Calculated properties

According to CHGNet 0.3.0 (machine-learned potential), tetragonal WMoSn (I4/mmm) (under biaxial strain of -1% in the (001) plane) (remark: doubtful: it relaxed to a cell whose proportions differ from the given one's by over 8%) has a mean atomic volume of 20 Å³ per atom.

At the DD-r2SCANH level, monoclinic K3RbGe2As4 (Cm) shows a calculated smallest valence-to-conduction band gap at the same k-point of 2.164 eV.

According to WC, tetragonal Ba4Se3Te (I4/mmm) (ε_[110] = +1%, uniaxial) has a mean atomic volume of 37 Å³ per atom.

At the MACE-MPA-0 (machine-learned potential) level, trigonal ScAl3N4 (P3m1) shows a mean atomic volume of 12 Å³ per atom.

At the AM05 level, TiCrNiAl (F-43m) (-1.2% uniaxial strain along [001]) shows a density of states within about 0.2 eV of the Fermi energy of 1.465 states/eV per atom, a Fermi velocity averaged over the Fermi surface of 1.245 10⁵ m/s, a DOS spin polarization near EF of -77.48 %, a largest atomic spin magnetic moment of 1.003 μB, a total energy per atom referenced to zero strain of 0.645 meV/atom and a uniaxial stress (tension positive) of -1.419 GPa.

At the PBEsol level, trigonal Ta3ZrW2C3 (P3m1) shows a formation energy per atom of -0.4 eV/atom.

According to PBEsol, rhombohedral Nb2AlN (R-3m) has a θD from the mean sound velocity of 307.4 K.

At the r2SCANh level, InAl2P2Sb (I-4m2) (at 8 GPa) shows a calculated Eg of 1.6 eV.

At the PET-MAD-S 1.6 (machine-learned potential) level, monoclinic GaNbO4 (C2/m) (under biaxial strain of +1.5% in the (001) plane) shows a total energy per atom referenced to zero strain of 5.686 meV/atom and an average in-plane stress (tensile positive) of 4.775 GPa.

According to MACE-MPA-0 (machine-learned potential), tetragonal SrGaScS4 (P4/nbm) has an arithmetic mean of the Voigt and Reuss shear moduli of 11.32 GPa, a VRH Young's modulus of 29.61 GPa, an elastic modulus C11 of 38.92 GPa, an elastic modulus C12 of 14.13 GPa, an elastic modulus C13 of 10.67 GPa and an elastic modulus C33 of 96.38 GPa.

At the r2SCAN level, cubic Au4In7Sb (P-43m) shows a formation energy per atom of -0.3 eV/atom.

At the PET-OMat-S (machine-learned potential) level, NaLi2As (Fm-3m) shows a bulk modulus B0 of 33 GPa.